Rb2TeBr4I2 [I4/m] by DFT (r2SCAN) -> hole mass (harmonic mean over directions) 1.182 m_e
orthorhombic AgGaS2 by hybrid DFT (HSE06) -> hole mass (harmonic mean over directions) 0.549 m_e
FePSe [P21/c] by hybrid DFT (HSE06) -> hole mass (harmonic mean over directions) 1.256 m_e
9R-BaGeO3 by DFT (LDA) -> hole mass (harmonic mean over directions) 1.598 m_e
Ga2GeSe [I-42d] by DFT (PBEsol) -> hole mass (harmonic mean over directions) 0.065 m_e, shear modulus (Hill average) 32.14 GPa, Young's modulus (Hill average) 81.24 GPa, elastic constant C11 85.36 GPa, elastic constant C12 44.91 GPa
Ag2TeI4 [I4/m] by HSEsol (remark: doubtful) -> hole mass (harmonic mean over directions) 2.289 m_e
Bi3SbS2Se4 [Pm] by r2SCAN+D3(BJ) -> hole mass (harmonic mean over directions) 0.274 m_e, shear modulus (Hill average) 20.21 GPa, Young's modulus (Hill average) 50.15 GPa, energy of mixing from Bi2SSe2 and Sb2SSe2 in the R-3m structure 0.507 meV/atom, Poisson's ratio (Hill average) 0.241
Sr3Lu4O9 [R32] by DFT (r2SCAN) -> hole mass (harmonic mean over directions) 1.049 m_e
Sn4RuP4 [P1] by DFT (PBEsol) -> hole mass (harmonic mean over directions) 0.723 m_e
Al2SiSe [I-42d] by DFT (r2SCAN) -> hole mass (harmonic mean over directions) 0.565 m_e, shear modulus (Hill average) 36.26 GPa, Young's modulus (Hill average) 91.92 GPa, elastic constant C11 97.05 GPa, elastic constant C12 51.85 GPa, elastic constant C13 48.01 GPa
Mg2AlGa3O8 [Cm] by EV93 -> hole mass (harmonic mean over directions) 2.350 m_e
ZrTeS4 [C2/m] by GLLB-SC -> hole mass (harmonic mean over directions) 0.367 m_e
Mo2S2SeTe [Pm], two-dimensional crystal, 1L nanosheet by rVV10 (remark: doubtful) -> hole mass (harmonic mean over directions) 0.729 m_e
Y2Se3 [C2/c] by DFT (PBEsol) -> hole mass (harmonic mean over directions) 0.385 m_e, shear modulus (Hill average) 28.65 GPa, Young's modulus (Hill average) 71.60 GPa, Poisson's ratio (Hill average) 0.250, longitudinal speed of sound in a polycrystal 4.155 km/s
InGaAl8As8Sb2 [Pm] by DFT (PBEsol) -> hole mass (harmonic mean over directions) 0.232 m_e, energy of mixing from InAl4As4Sb and GaAl4As4Sb in the R3m structure -1.223 meV/atom
La2YScO6 [R3] by DFT (LDA) -> hole mass (harmonic mean over directions) 1.480 m_e, energy of mixing from LaYO3 and LaScO3 in the R-3 structure 6.282 meV/atom
RbCrSe2 [P-3m1] by DFT (LDA) -> hole mass (harmonic mean over directions) 2.175 m_e, largest spin moment on one atom 2.829 μB
Bi3SbSe6 [P21/m] by DFT (PBEsol) (remark: doubtful) -> hole mass (harmonic mean over directions) 0.388 m_e
KZrSe2F [P21/m] by r2SCAN+SOC (remark: doubtful) -> hole mass (harmonic mean over directions) 0.469 m_e
Cs2Pb2IBr5 [Cm] by DFT (r2SCAN) (remark: doubtful) -> hole mass (harmonic mean over directions) 0.758 m_e
Y4Ag4TeSe7 [P3m1] by DFT (PBEsol) -> hole mass (harmonic mean over directions) 0.281 m_e
CdZn4S2Se3 [Imm2] by r2SCAN+D3(BJ)-ATM -> hole mass (harmonic mean over directions) 0.354 m_e
Ag2PbBr4 [C2/m] by DFT (LDA) -> hole mass (harmonic mean over directions) 1.720 m_e
La2YIn3Se6 [C2/m] by DFT (r2SCAN) -> hole mass (harmonic mean over directions) 0.280 m_e, shear modulus (Hill average) 20.04 GPa, Young's modulus (Hill average) 51.09 GPa, energy of mixing from YInSe2 and LaInSe2 in the R-3m structure 3.908 meV/atom, Poisson's ratio (Hill average) 0.275, longitudinal speed of sound in a polycrystal 3.480 km/s
Na2ScSbSe2S2 [P2/m] by DFT (PBEsol) -> hole mass (harmonic mean over directions) 0.336 m_e, shear modulus (Hill average) 28.71 GPa, Young's modulus (Hill average) 71.30 GPa, highest zone-centre vibration of the computed cell 268.9 cm⁻¹, energy of mixing from Na2ScSbSe4 and Na2ScSbS4 in the P2/m structure 14.60 meV/atom, Poisson's ratio (Hill average) 0.242
LaH2I [P-3m1], two-dimensional crystal, layer count 2 by PBEsol+D3 -> hole mass (harmonic mean over directions) 0.996 m_e
CaBiO2I [Cmcm] by DFT (r2SCAN) (remark: doubtful) -> hole mass (harmonic mean over directions) 0.855 m_e
CuHg2AlSe4 [Pmn21] by DFT (r2SCAN) (remark: doubtful: the gap is so narrow that the bands may be inverted) -> hole mass (harmonic mean over directions) 0.123 m_e
LuGaO3 [R-3c] by hybrid DFT (HSE06) -> hole mass (harmonic mean over directions) 1.121 m_e
InAl5Se5S [Cm] by r2SCAN-L -> hole mass (harmonic mean over directions) 0.513 m_e
RbAg2AuSe2 [C2/m] by DFT (PBEsol) -> hole mass (harmonic mean over directions) 0.456 m_e, shear modulus (Hill average) 8.27 GPa, Young's modulus (Hill average) 20.74 GPa, highest zone-centre vibration of the computed cell 263.0 cm⁻¹, energy of mixing from RbAg3Se2 and RbAu3Se2 in the P-3m1 structure -12.30 meV/atom, Poisson's ratio (Hill average) 0.254
In3Ga4P2As5 [Cm] by DFT (r2SCAN) -> hole mass (harmonic mean over directions) 0.120 m_e, shear modulus (Hill average) 39.95 GPa, Young's modulus (Hill average) 100.3 GPa, Poisson's ratio (Hill average) 0.255, Vickers hardness (empirical estimate) 6.033 GPa, longitudinal speed of sound in a polycrystal 4.848 km/s